Calculated properties

β-Ga₂O₃ (space group C2/m), N_O defect, threefold (two tetrahedral Ga neighbors) O site, charge +1, N relaxed off the site, no free-carrier scattering, 1e20 defects/cm³, averaged over directions | HSE06 (partly with r2SCAN force constants) + T-matrix and Boltzmann transport (remark: the same calculation in r2SCAN missed its lab check on dopants that give free carriers; the defect's scattering is probably a little low) | lattice thermal conductivity κL at 300 K for a boundary mean free path of 20 nm 5.10 W/(m·K) | lattice thermal conductivity κL at 300 K for a boundary mean free path of 100 nm 8.06 W/(m·K) | lattice thermal conductivity κL at 300 K for a boundary mean free path of 1000 nm 12.2 W/(m·K)
beta-Si₃N₄, Cr_Si defect, neutral, 2 unpaired electrons, averaged over directions | PBEsol (partly with r2SCAN force constants) + T-matrix and Boltzmann transport (remark: the same calculation in r2SCAN missed its lab check; leaves out scattering by the defect's spin or reorientation; this method makes the pure crystal's conductivity far too high) | phonon thermal conductivity at 300 K and a defect density of 1 × 10¹⁷ cm⁻³ 163 W/(m·K) | lattice thermal conductivity (LTC) with 1 × 10^18 defects/cm^3 at T = 300 K 160 W/(m·K) | lattice thermal conductivity at 300 K for a defect concentration of 1 × 10¹⁹ cm⁻³ 143 W/(m·K) | lattice thermal conductivity at 300 K for a defect concentration of 1 × 10²⁰ cm⁻³ 86.3 W/(m·K) | κL at 300 K with 1 × 10²¹ defects/cm³ 35.3 W/(m·K)
wurtzite ZnO (space group P63mc), As on O's site, neutral, 1 unpaired electron, averaged over directions | PBEsol (partly with r2SCAN force constants) + T-matrix and Boltzmann transport (remark: the same calculation in r2SCAN missed its lab check; leaves out scattering by the defect's spin or reorientation; sensitive to a small gap between the defect's levels) | phonon thermal conductivity at 300 K and a defect density of 1 × 10¹⁷ cm⁻³ 46.3 W/(m·K) | lattice thermal conductivity (LTC) with 1 × 10^18 defects/cm^3 at T = 300 K 45.2 W/(m·K) | lattice thermal conductivity at 300 K for a defect concentration of 1 × 10¹⁹ cm⁻³ 38.8 W/(m·K) | lattice thermal conductivity at 300 K for a defect concentration of 1 × 10²⁰ cm⁻³ 23.3 W/(m·K) | κL at 300 K with 1 × 10²¹ defects/cm³ 8.48 W/(m·K)
cubic diamond (C), Ru_C defect, neutral, 1e20 defects/cm³ | HSE06 (partly with r2SCAN force constants) + T-matrix and Boltzmann transport (remark: the same calculation in r2SCAN missed its lab check; from a small supercell, whose images affect the defect strongly) | κ_lat at 300 K with the defects modeled as pure mass disorder 590 W/(m·K) | lattice thermal conductivity at 300 K with defect scattering from force-constant changes only 1120 W/(m·K)